Calculated properties

We ran r2SCAN+rVV10 with PBEsol's Born charges and ε∞ on (Sc, V) co-doped rutile TiO2 with 1 Sc and 1 V on Ti sites in 16 formula units (minimum-energy arrangement among those tried, cell and ions relaxed to zero stress, Cm, a ≤ b along the undistorted rutile axes, single-domain state, fixed cell, 0 K) (remark: this method missed its lab check; the cell is polar, so this may be a frozen ferroelectric's response; undoped rutile TiO2 comes out much too soft) and found that its average total (electronic + ionic) dielectric constant is 229, its a-axis static dielectric constant is 217, its εb(0) is 217 and its static εr along c is 254.

When P21/c ZrO2 with 6.25% of the cations replaced by Mg and 12.5% by Nb (σ = 0, single SQS configuration, Zr26Nb4Mg2O64) is calculated with DFT-HSE06, the average clamped static dielectric constant is 20.7, the smallest principal component of the clamped static dielectric tensor is 17.2, the intermediate principal value of the clamped static dielectric tensor is 21.4 and the largest principal static dielectric constant at fixed strain is 23.5.

We ran DFT-HSE06 on t-phase ZrO2 (space group P42/nmc) with 3.12 cation% Ge and 3.12 cation% Ce (σ = 0, single SQS configuration, Zr30GeCeO64) (remark: the same calculation in r2SCAN+rVV10 missed its lab check) and found that its average clamped static dielectric constant is 44.8, its smallest principal component of the clamped static dielectric tensor is 19.7, its intermediate principal value of the clamped static dielectric tensor is 56.7 and its largest principal static dielectric constant at fixed strain is 58.0.

When perovskite-phase CaTiO3 with Na occupying 2 of the Ca sites and Nb occupying 2 of the Ti sites in 8 formula units (single stress-free SQS, space group P1, pseudocubic axes a ≤ b ≤ c, single-domain response at 0 K and constant strain) is calculated with DFT (LDA) (remark: the same calculation in r2SCAN+rVV10 missed its lab check; the perovskite cell's tilts and polarity may come from its cation order; the cell is polar, so this may be a frozen ferroelectric's response; r2SCAN+rVV10 overestimates undoped CaTiO3's permittivity), the average total (electronic + ionic) dielectric constant is 116, the a-axis static dielectric constant is 125, the εb(0) is 153 and the static εr along c is 70.8.

When tetragonal P42/nmc ZrO2 co-doped with Y on 6.25% of cation sites and H on 3.12% of anion sites (σ = 0, single SQS configuration, Zr30Y2O62H2) is calculated with DFT-PBEsol (remark: the same calculation in r2SCAN+rVV10 missed its lab check), the average clamped static dielectric constant is 46.5, the smallest principal component of the clamped static dielectric tensor is 20.9, the intermediate principal value of the clamped static dielectric tensor is 57.3 and the largest principal static dielectric constant at fixed strain is 61.4.

We ran DFT (LDA) on monoclinic (P21/c) Hf0.5Zr0.5O2 with Tm on 12.5% of the cation sites and compensating vacancies on 3.12% of the O sites (stress-free, one quasi-random Hf14Zr14Tm4O62 cell) and found that its average clamped static dielectric constant is 17.9, its smallest principal component of the clamped static dielectric tensor is 15.4, its intermediate principal value of the clamped static dielectric tensor is 18.2 and its largest principal static dielectric constant at fixed strain is 20.0.

We ran DFT-r2SCAN on m-Hf0.5Zr0.5O2 (P21/c) with 6.25% Se on the anion sublattice (σ = 0, single SQS configuration, Hf16Zr16O60Se4) and found that its average clamped static dielectric constant is 22.6, its smallest principal component of the clamped static dielectric tensor is 18.3, its intermediate principal value of the clamped static dielectric tensor is 24.4 and its largest principal static dielectric constant at fixed strain is 24.9.

When (In, P) co-doped rutile TiO2 with 1 In and 1 P on Ti sites in 16 formula units (minimum-energy arrangement among those tried, cell and ions relaxed to zero stress, Cm, a ≤ b along the undistorted rutile axes, single-domain state, fixed cell, 0 K) is calculated with r2SCAN+rVV10 with PBEsol's Born charges and ε∞ (remark: this method missed its lab check; the cell is polar, so this may be a frozen ferroelectric's response; undoped rutile TiO2 comes out much too soft), the average total (electronic + ionic) dielectric constant is 208, the a-axis static dielectric constant is 239, the εb(0) is 239 and the static εr along c is 145.

When perovskite-phase SrZrO3 with Hf occupying 4 of the Zr sites in 8 formula units (one special quasirandom structure, stress-free geometry, space group P-1, pseudocubic a ≤ b ≤ c, mechanically clamped single domain at 0 K) is calculated with DFT (LDA) (remark: the same calculation in r2SCAN+rVV10 missed its lab check), the average total (electronic + ionic) dielectric constant is 30.2, the a-axis static dielectric constant is 32.0, the εb(0) is 29.3 and the static εr along c is 29.5.

We ran r2SCAN+rVV10 on tetragonal (P42/nmc) ZrO2:Ho with Ho at a cation-site fraction of 18.8% and compensating V_O at an O-site fraction of 4.69% (σ = 0, single SQS configuration, Zr26Ho6O61) (remark: this method missed its lab check; nearer to cubic than to tetragonal) and found that its average clamped static dielectric constant is 32.7, its smallest principal component of the clamped static dielectric tensor is 30.4, its intermediate principal value of the clamped static dielectric tensor is 33.4 and its largest principal static dielectric constant at fixed strain is 34.4.

When anatase-phase TiO2 with 1 Lu substituted for Ti and 1 H inserted interstitially in a cell of 16 formula units (most stable arrangement found, zero stress, space-group symmetry Pm, ideal anatase cell axes ordered a ≤ b, clamped single domain, 0 K) is calculated with DFT (LDA) (remark: the same calculation in r2SCAN+rVV10 missed its lab check), the average total (electronic + ionic) dielectric constant is 48.1, the a-axis static dielectric constant is 69.6, the εb(0) is 49.3 and the static εr along c is 25.2.

We ran r2SCAN+rVV10 on vacancy-compensated C-doped tetragonal HfO2 (P42/nmc), with C on 1.56% of anion sites and vacancies on 1.56% of O sites (no applied stress or strain, modeled with a Hf32CO62 cell) (remark: this method missed its lab check; the tetragonal cell is distorted, and is tetragonal only on average; the cell is held, and may deform if free; functionals disagree widely; the atoms moved further after the cell was relaxed, which leaves some stress) and found that its average clamped static dielectric constant is 37.5, its smallest principal component of the clamped static dielectric tensor is 19.4, its intermediate principal value of the clamped static dielectric tensor is 37.9 and its largest principal static dielectric constant at fixed strain is 55.2.

When m-ZrO2 (P21/c) with 1.56% S on the anion sublattice (no applied stress or strain, modeled with a Zr32O63S cell) is calculated with DFT-HSE06, the average clamped static dielectric constant is 20.1, the smallest principal component of the clamped static dielectric tensor is 16.8, the intermediate principal value of the clamped static dielectric tensor is 20.8 and the largest principal static dielectric constant at fixed strain is 22.8.

We ran r2SCAN+rVV10 on monoclinic (P21/c) ZrO2 with Sc on 3.12% of the cation sites and H on 1.56% of the anion sites (stress-free, one quasi-random Zr31ScO63H cell) and found that its average clamped static dielectric constant is 19.4, its smallest principal component of the clamped static dielectric tensor is 16.0, its intermediate principal value of the clamped static dielectric tensor is 20.4 and its largest principal static dielectric constant at fixed strain is 21.9.

We ran DFT-PBEsol on polar orthorhombic (Pca21) ZrO2 with Sn on 6.25% of the cation sites ((001) film at +2% biaxial strain, one quasi-random Zr30Sn2O64 cell) (remark: not checked against measurements) and found that its average clamped static dielectric constant is 28.5, its through-thickness static dielectric constant at fixed strain is 30.2, its mean optical dielectric constant is 5.48, its static k value along the long a-axis at fixed strain is 22.5, its static dielectric constant along b at fixed strain is 32.8 and its εc at fixed strain (static, polar axis) is 30.2.

When monoclinic (P21/c) Hf0.5Zr0.5O2 with Gd on 6.25% of the cation sites, Ge on 3.12% of the cation sites and compensating vacancies on 1.56% of the O sites (stress-free, one quasi-random Zr15Hf14Gd2GeO63 cell) is calculated with r2SCAN+rVV10, the average clamped static dielectric constant is 18.4, the smallest principal component of the clamped static dielectric tensor is 15.4, the intermediate principal value of the clamped static dielectric tensor is 19.2 and the largest principal static dielectric constant at fixed strain is 20.7.

When monoclinic (P21/c) ZrO2 with N on 3.12% of the anion sites and Cl on 3.12% of the anion sites (stress-free, Zr32O60N2Cl2 cell) is calculated with DFT-HSE06, the average clamped static dielectric constant is 20.0, the smallest principal component of the clamped static dielectric tensor is 17.0, the intermediate principal value of the clamped static dielectric tensor is 20.5 and the largest principal static dielectric constant at fixed strain is 22.4.

We ran DFT (LDA) on tetragonal Hf0.5Zr0.5O2 (P42/nmc) with cation sites 3.12% occupied by Ca and O sites 1.56% vacant for compensation and 1.56% vacant uncompensated (σ = 0, single SQS configuration, Zr16Hf15CaO62) (remark: the same calculation in r2SCAN+rVV10 missed its lab check; functionals disagree widely) and found that its average clamped static dielectric constant is 45.4, its smallest principal component of the clamped static dielectric tensor is 21.3, its intermediate principal value of the clamped static dielectric tensor is 51.3 and its largest principal static dielectric constant at fixed strain is 63.6.

When In-substituted perovskite BaTiO3 (1 In_Ti + 1 H_i per 8 f.u.) (lowest-energy configuration found, zero stress, space group P1, pseudocubic axes a ≤ b ≤ c, single-domain response at 0 K and constant strain) is calculated with DFT (LDA) (remark: the same calculation in r2SCAN+rVV10 missed its lab check; functionals disagree over twofold along one direction; the cell is polar, so this may be a frozen ferroelectric's response), the average total (electronic + ionic) dielectric constant is 65.0, the a-axis static dielectric constant is 113, the εb(0) is 52.0 and the static εr along c is 30.5.

When t-phase ZrO2 (space group P42/nmc) with 12.5 cation% Sc and 6.25 cation% Mo (σ = 0, single SQS configuration, Zr26Sc4Mo2O64) is calculated with r2SCAN+rVV10 (remark: this method missed its lab check), the average clamped static dielectric constant is 36.9, the smallest principal component of the clamped static dielectric tensor is 22.4, the intermediate principal value of the clamped static dielectric tensor is 41.5 and the largest principal static dielectric constant at fixed strain is 46.7.

We ran DFT-PBEsol on a periodic (101) heterostructure of rutile-structured TiO2 and GeO2 (1/3 cation-layer stacking, stress-free P21/c structure, axes of ideal rutile, monodomain, clamped-cell response at 0 K) (remark: the same calculation in r2SCAN+rVV10 missed its lab check; undoped rutile TiO2 comes out much too soft) and found that its average total (electronic + ionic) dielectric constant is 175, its ε⊥(ω = 0) normal to the layers is 23.2, its a-axis static dielectric constant is 228, its εb(0) is 233 and its static εr along c is 63.2.

We ran DFT-PBEsol on monoclinic (P21/c) ZrO2 with Ca on 6.25% of the cation sites and compensating vacancies on 3.12% of the O sites (clamped to the polar phase's (001) plane at 0% biaxial strain, in its own lowest orientation, one quasi-random Zr30Ca2O62 cell) (remark: not checked against measurements) and found that its average clamped static dielectric constant is 19.8, its clamped out-of-plane static dielectric constant with the long axis normal to the film and the 2-fold axis in-plane is 17.0, its mean optical dielectric constant is 5.15, its smallest principal component of the clamped static dielectric tensor is 16.9, its intermediate principal value of the clamped static dielectric tensor is 20.9 and its largest principal static dielectric constant at fixed strain is 21.5.

When tetragonal P42/nmc Hf0.5Zr0.5O2 co-doped with Al on 6.25% of cation sites and F on 3.12% of anion sites (σ = 0, single SQS configuration, Hf15Zr15Al2O62F2) is calculated with DFT (LDA) (remark: the same calculation in r2SCAN+rVV10 missed its lab check), the average clamped static dielectric constant is 39.1, the smallest principal component of the clamped static dielectric tensor is 19.7, the intermediate principal value of the clamped static dielectric tensor is 45.9 and the largest principal static dielectric constant at fixed strain is 51.8.

When t-phase ZrO2 (space group P42/nmc) with 6.25 cation% Zn and 6.25 cation% Mo (σ = 0, single SQS configuration, Zr28Zn2Mo2O64) is calculated with r2SCAN+rVV10 (remark: this method missed its lab check; the tetragonal cell is distorted, and is tetragonal only on average; the cell is held, and may deform if free), the average clamped static dielectric constant is 38.6, the smallest principal component of the clamped static dielectric tensor is 21.0, the intermediate principal value of the clamped static dielectric tensor is 44.0 and the largest principal static dielectric constant at fixed strain is 51.0.

We ran DFT-PBEsol on polar orthorhombic (Pca21) HfO2 with Y on 12.5% of the cation sites and Mo on 6.25% of the cation sites (stress-free, one quasi-random Hf26Y4Mo2O64 cell) and found that its average clamped static dielectric constant is 24.4, its static k value along the long a-axis at fixed strain is 20.5, its static dielectric constant along b at fixed strain is 27.4 and its εc at fixed strain (static, polar axis) is 25.2.

When tetragonal (P42/nmc) Hf0.25Zr0.75O2:Ca with Ca at a cation-site fraction of 6.25% and compensating V_O at an O-site fraction of 3.12% (σ = 0, single SQS configuration, Zr23Hf7Ca2O62) is calculated with DFT (LDA) (remark: the same calculation in r2SCAN+rVV10 missed its lab check; the tetragonal cell is distorted, and is tetragonal only on average), the average clamped static dielectric constant is 34.8, the smallest principal component of the clamped static dielectric tensor is 26.2, the intermediate principal value of the clamped static dielectric tensor is 30.0 and the largest principal static dielectric constant at fixed strain is 48.1.

We ran DFT-PBEsol on undoped tetragonal Hf0.5Zr0.5O2 (P42/nmc) with charge-uncompensated vacancies on 3.12% of O sites (lattice-matched to the polar phase's (001) plane under -2% biaxial strain, own minimum-energy orientation, cation disorder from a single Hf16Zr16O62 SQS) (remark: the same calculation in r2SCAN+rVV10 missed its lab check) and found that its average clamped static dielectric constant is 62.3, its static dielectric constant ε33 along the film normal (fixed strain, 4-fold axis along the normal) is 19.1, its smallest principal component of the clamped static dielectric tensor is 19.1, its intermediate principal value of the clamped static dielectric tensor is 72.8 and its largest principal static dielectric constant at fixed strain is 94.9.

When t-phase HfO2 (space group P42/nmc) with 6.25 cation% Al and 3.12 cation% Mo (σ = 0, single SQS configuration, Hf29Al2MoO64) is calculated with r2SCAN+rVV10 (remark: this method missed its lab check; the tetragonal cell is distorted, and is tetragonal only on average; functionals disagree widely), the average clamped static dielectric constant is 31.4, the smallest principal component of the clamped static dielectric tensor is 16.9, the intermediate principal value of the clamped static dielectric tensor is 30.4 and the largest principal static dielectric constant at fixed strain is 46.9.

We ran DFT-HSE06 on t-phase HfO2 (space group P42/nmc) with 6.25 cation% Si and 6.25 cation% Sn (σ = 0, single SQS configuration, Hf28Si2Sn2O64) (remark: the same calculation in r2SCAN+rVV10 missed its lab check; the tetragonal cell is distorted, and is tetragonal only on average; functionals disagree widely) and found that its average clamped static dielectric constant is 21.1, its smallest principal component of the clamped static dielectric tensor is 15.9, its intermediate principal value of the clamped static dielectric tensor is 22.6 and its largest principal static dielectric constant at fixed strain is 24.8.

When Sc- and H-doped o-HfO2 (Pca2₁), Sc on 6.25% of cation sites and H on 3.12% of anion sites (σ = 0, single SQS configuration, Hf30Sc2O62H2) is calculated with DFT-r2SCAN, the average clamped static dielectric constant is 21.2, the static k value along the long a-axis at fixed strain is 18.9, the static dielectric constant along b at fixed strain is 22.6 and the εc at fixed strain (static, polar axis) is 22.2.

We ran DFT-HSE06 on charge-compensated Y/Ge co-doped polar orthorhombic HfO2 (Pca2_1) with Y on 12.5% and Ge on 6.25% of cation sites and vacancies on 3.12% of O sites (σ = 0, single SQS configuration, Hf26Y4Ge2O62) and found that its average clamped static dielectric constant is 22.4, its static k value along the long a-axis at fixed strain is 18.8, its static dielectric constant along b at fixed strain is 22.7 and its εc at fixed strain (static, polar axis) is 25.6.

When tetragonal HfO2 (P42/nmc) with cation sites 3.12% occupied by Ca and O sites 1.56% vacant for compensation and 1.56% vacant uncompensated (σ = 0, single SQS configuration, Hf31CaO62) is calculated with r2SCAN+rVV10 (remark: this method missed its lab check; the tetragonal cell is distorted, and is tetragonal only on average), the average clamped static dielectric constant is 32.3, the smallest principal component of the clamped static dielectric tensor is 21.4, the intermediate principal value of the clamped static dielectric tensor is 35.9 and the largest principal static dielectric constant at fixed strain is 39.7.